Compound & Symmetry & Case & Method & Remark & Result \\
\hline
gas-phase formation of NiClI and HCl from NiCl2 and HI by protonolysis & - & - & PW6B95-D3(BJ)//ωB97X-D3(BJ) & the same calculation in ωB97M-V missed its lab check on activation energies; the saddle lies below the separated products & activation enthalpy at 298 K relative to the separated reactants on the triplet surface -28.5 kJ/mol \\
zinc-blende CdTe & F-43m & Te self-interstitial, net spin 0 μB at charge +2 and 1 μB at charge +1 & DD-r2SCAN & the same atoms are lower as another defect; from an extrapolated curve; such values missed their lab check & lattice relaxation energy in charge state +2, starting from the relaxed structure of charge state +1 1.09 eV \\
IrSi & Pnma & (100) surface, MnP-type structure, axes b < a < c, 16.6 Å slab, with a stepped cut in a cell of 6.50 × 7.06 Å at 63°, on one of the slab's two faces, for the Ir atom 1.49 Å below the outermost atom & r2SCAN meta-GGA & - & Bader effective charge Q -1.54 e; d_min(Ir-Si) 2.352 Å \\
amorphous Ga-Zn-O with Ga:Zn = 1:5 & - & O atom (bonded to 2 Ga and 1 Zn; 3.69 Å from the defect) at interstitial H (charge +1; as a hydroxyl; nearest metals Zn at 2.5 Å, Zn at 2.6 Å, Zn at 2.6 Å, Zn at 2.7 Å and Zn at 2.7 Å) & r2SCAN meta-GGA & such values missed their lab check; a learned potential made the glass; includes a lasting rearrangement of the glass & ¹⁷O C_Q 4.99 MHz; quadrupolar asymmetry 0.86 \\
wurtzite AlN & - & defect pair of Y incorporated on the Al sublattice and a missing Al atom, charge 0, spin 3/2, about Cs symmetry, nucleus: Y with 5 N at 2.15 to 2.61 Å, part of the defect, 4.28 Å from the atom with the most spin & r2SCAN on HSE06 geometries & the isotropic part lacks core polarization & isotropic part of the ⁸⁹Y hyperfine tensor 1.75 MHz; A_dip(⁸⁹Y) (A∥ = A_iso + 2A_dip) -0.63 MHz \\
Ti solute at the Σ5(310)[001] STGB in bcc W & - & one solute atom per 0.79 nm² & r2SCAN meta-GGA & this method missed its lab check & minimum segregation energy over all sites, relative to a substitutional site in bulk W (negative if bound) 0.09 eV \\
amorphous GaF3 & - & reaction Ga* + F* + C2H6(g) → Ga(C2H5)* + HF(g) at a top Ga atom (originally bonded to 5 F), 1.39 nm² cell & r2SCAN+rVV10 & not checked against measurements; one site of one small amorphous model & ΔE of ligand uptake 0.37 eV \\
zinc blende AlN with In on 8.33% of the cation sites and Y on 8.33% of the cation sites & - & stress-free, one quasi-random Al40In4Y4N48 cell & HSE06 on r2SCAN+rVV10 geometries & not checked against measurements & valence band offset relative to the wurtzite phase (anion-aligned) -0.13 eV; E_CBM − E_CBM(wurtzite), aligned at the anions -0.28 eV \\
zero-bias MIM junction of FE Hf0.5Zr0.5O2(001) (Pca2_1) with W(110) on both sides & - & 8 cation planes thick, ordered alloy, bcc W strained to fit the film, abrupt single-domain model, polarization counted from cubic fluorite, polarized from bottom to top, with one added O atom between cation planes 5 and 6 from the bottom, one per 79 Å², neutral cell, planes counted from the interface that the polarization points away from & r2SCAN+rVV10 & not checked against measurements & PDOS of cation plane 7 at the Fermi level 0.0089 per eV per cation; PDOS of cation plane 8 at the Fermi level 0.19 per eV per cation \\
the aqueous cleavage of the Si-B bond of SiF3-BH3⁻ (a cluster model of boron-doped silicon) by OH⁻ & - & 3 further explicit waters, etchant at 1 mol/L, associative path & PBE0-D3(BJ)/SMD//B3LYP-D4 & this method missed its lab check; continuum solvation is poor at so high a charge & Gibbs free energy barrier at 25 °C (largest rise from the reactants or any preceding minimum) 112.7 kJ/mol; log10 of the Eyring rate constant per bond (s⁻¹) at 25 °C and 1 M etchant -7.0 \\
gas-phase ligand exchange TaH3Cp2 + AlCl3 → TaH2Cp2Cl + AlHCl2 & - & - & PBE0-D3(BJ)//ωB97X-D3(BJ) & not checked against measurements; the saddle lies below the separated products & ΔH‡ (298 K, singlet path, vs. separated reactants) -4.0 kJ/mol \\
otherwise uncovered (10-10) surface of GaN & - & reaction GaCl2* + H* → GaCl* + HCl(g) (elimination from an adsorbed fragment; the group's Cl leaves with the other site's H) at two bonded surface atoms (Ga-H and N-GaCl2), 1.32 nm² cell & RPBE//r2SCAN+rVV10 & not checked against measurements; the products lie above the transition state; the saddle covers only part of the step; the surface rearranged as it relaxed & forward reaction barrier, E_a,fwd 0.68 eV; E_a,overall incl. desorption (largest energy increase from any state to a later one) 1.15 eV \\